Simulation summary

HSE06 with spin–orbit coupling run on orthorhombic RbCu₂TaTe₄ (space group Ama2), hole carriers finished: thermoelectric power (TEP) at 600 K with doping of 1e+18 per cubic centimetre = 616 μV/K, thermoelectric power (TEP) at 600 K with doping of 1e+19 per cubic centimetre = 419 μV/K, thermoelectric power (TEP) at 600 K with doping of 1e+20 per cubic centimetre = 229 μV/K, thermoelectric power (TEP) at 600 K with doping of 1e+21 per cubic centimetre = 84 μV/K
HSE06 with spin–orbit coupling run on rhombohedral Sb₂Se₂S (space group R3m), CB electrons finished: thermoelectric power (TEP) at 600 K with doping of 1e+18 per cubic centimetre = -421 μV/K, thermoelectric power (TEP) at 600 K with doping of 1e+19 per cubic centimetre = -242 μV/K, thermoelectric power (TEP) at 600 K with doping of 1e+20 per cubic centimetre = -101 μV/K
r2SCAN with spin–orbit coupling run on cubic Zn₄Se₃S (space group P4̄3m), CB electrons finished: thermoelectric power (TEP) at 600 K with doping of 1e+18 per cubic centimetre = -339 μV/K, thermoelectric power (TEP) at 600 K with doping of 1e+19 per cubic centimetre = -158 μV/K, thermoelectric power (TEP) at 600 K with doping of 1e+20 per cubic centimetre = -48 μV/K
HSE06 with spin–orbit coupling run on Ca2P2O7 (space group P21/c), electrons finished: thermoelectric power (TEP) at 600 K with doping of 1e+18 per cubic centimetre = -496 μV/K, thermoelectric power (TEP) at 600 K with doping of 1e+19 per cubic centimetre = -301 μV/K, thermoelectric power (TEP) at 600 K with doping of 1e+20 per cubic centimetre = -126 μV/K
r2SCAN with spin–orbit coupling run on tetragonal MgInGaTe₄ (space group I4̄), CB electrons finished: thermoelectric power (TEP) at 600 K with doping of 1e+18 per cubic centimetre = -602 μV/K, thermoelectric power (TEP) at 600 K with doping of 1e+19 per cubic centimetre = -406 μV/K, thermoelectric power (TEP) at 600 K with doping of 1e+20 per cubic centimetre = -229 μV/K, thermoelectric power (TEP) at 600 K with doping of 1e+21 per cubic centimetre = -100 μV/K
r2SCAN with spin–orbit coupling run on ZnSc₂S₄ thiospinel, hole carriers (remark: The undoped crystal's own electrons and holes change the coefficient by 10 μV/K or more up to 10¹⁸ per cm³ at 900 K, and the second set's often at heavier doping and lower temperature too. Those values hang on the gap, and on giving electrons and holes the same relaxation time. r2SCAN usually makes a gap too narrow. HSE06 gives these bands a gap of 1.53 eV) finished: thermoelectric power (TEP) at 600 K with doping of 1e+18 per cubic centimetre = 648 μV/K, thermoelectric power (TEP) at 600 K with doping of 1e+19 per cubic centimetre = 451 μV/K, thermoelectric power (TEP) at 600 K with doping of 1e+20 per cubic centimetre = 260 μV/K, thermoelectric power (TEP) at 600 K with doping of 1e+21 per cubic centimetre = 104 μV/K
r2SCAN with spin–orbit coupling run on orthorhombic silver nitrate (AgNO₃) (space group Pbca), hole carriers finished: thermoelectric power (TEP) at 600 K with doping of 1e+18 per cubic centimetre = 705 μV/K, thermoelectric power (TEP) at 600 K with doping of 1e+19 per cubic centimetre = 507 μV/K, thermoelectric power (TEP) at 600 K with doping of 1e+20 per cubic centimetre = 310 μV/K, thermoelectric power (TEP) at 600 K with doping of 1e+21 per cubic centimetre = 124 μV/K
r2SCAN with spin–orbit coupling run on monoclinic TlZrF₅ (space group P2₁/c), CB electrons finished: thermoelectric power (TEP) at 600 K with doping of 1e+18 per cubic centimetre = -695 μV/K, thermoelectric power (TEP) at 600 K with doping of 1e+19 per cubic centimetre = -497 μV/K, thermoelectric power (TEP) at 600 K with doping of 1e+20 per cubic centimetre = -301 μV/K, thermoelectric power (TEP) at 600 K with doping of 1e+21 per cubic centimetre = -122 μV/K
HSE06 with spin–orbit coupling run on orthorhombic InSbSe₃ (space group Cmc2₁), CB electrons finished: thermoelectric power (TEP) at 600 K with doping of 1e+18 per cubic centimetre = -446 μV/K, thermoelectric power (TEP) at 600 K with doping of 1e+19 per cubic centimetre = -264 μV/K, thermoelectric power (TEP) at 600 K with doping of 1e+20 per cubic centimetre = -116 μV/K
HSE06 with spin–orbit coupling run on rhombohedral thallium bismuth sulfide (TlBiS₂) (space group R3̄m), CB electrons finished: thermoelectric power (TEP) at 600 K with doping of 1e+18 per cubic centimetre = -290 μV/K, thermoelectric power (TEP) at 600 K with doping of 1e+19 per cubic centimetre = -199 μV/K, thermoelectric power (TEP) at 600 K with doping of 1e+20 per cubic centimetre = -116 μV/K
r2SCAN with spin–orbit coupling run on monoclinic silver oxalate (AgCO₂) (space group P2₁/c), CB electrons finished: thermoelectric power (TEP) at 600 K with doping of 1e+18 per cubic centimetre = -809 μV/K, thermoelectric power (TEP) at 600 K with doping of 1e+19 per cubic centimetre = -611 μV/K, thermoelectric power (TEP) at 600 K with doping of 1e+20 per cubic centimetre = -413 μV/K, thermoelectric power (TEP) at 600 K with doping of 1e+21 per cubic centimetre = -222 μV/K
r2SCAN with spin–orbit coupling run on rhombohedral Sr₇CaPd₂O₁₂ (space group R32), CB electrons finished: thermoelectric power (TEP) at 600 K with doping of 1e+18 per cubic centimetre = -818 μV/K, thermoelectric power (TEP) at 600 K with doping of 1e+19 per cubic centimetre = -620 μV/K, thermoelectric power (TEP) at 600 K with doping of 1e+20 per cubic centimetre = -422 μV/K, thermoelectric power (TEP) at 600 K with doping of 1e+21 per cubic centimetre = -223 μV/K